{"compound": "Ba₂BO₃Cl", "space_group": "P-3m1", "method": "PBEsol", "electron effective mass [m_e]": 0.53}